When aluminum nitride is calculated with r²SCAN, the mean electron mass is 0.31 m_e. When Li2PdSe2 [No. 71] is calculated with PBE, the mean electron mass is 0.28 m_e. When SnHfSiO6 [No. 3] (on the lattice of SnGeSiO6) is calculated with LDA, the mean electron mass is 0.65 m_e. We ran MS2 on In2AlAs3 [No. 6] and found that its mean electron mass is 0.05 m_e. When In2AlP2As [P3m1] (on the lattice of Ga2AlP2As) is calculated with PBE, the mean electron mass is 0.35 m_e. We ran BLYP on RbCa2AsSe [No. 119] and found that its mean electron mass is 0.28 m_e. We ran PBEsol on PbGeSi4N8 [F-43m] and found that its mean electron mass is 0.20 m_e. We ran PBE on barium hafnium sulfide [No. 194] (remark: doubtful: the gap is so narrow that the bands may be inverted) and found that its mean electron mass is 0.17 m_e. We ran LDA on ordered ZrS1.5Se0.5 [No. 156] and found that its mean electron mass is 0.60 m_e. When KLaTi2O6 [No. 38] is calculated with PBE, the mean electron mass is 0.99 m_e. We ran LDA on Mg3Al2N4 [No. 15] (+1% biaxial strain in the (100) plane) and found that its mean electron mass is 0.26 m_e. We ran SCAN on H2HgGeO4 [No. 26] and found that its mean electron mass is 0.24 m_e.